Calculations on the splitting of surface-bound Al(CH₃)₂Cl into surface-bound Al(CH₃)₂ and Cl on the Al/Co-terminated (110) face of CoAl already carrying 14.3 adsorbed aluminum atoms per square nanometer (0.91 nm² cell) with RPBE//rev-vdW-DF2 (remark: it may split as it lands; further bonds break past the saddle) yield a transition-state energy relative to the adsorbed reactant of 0.17 eV.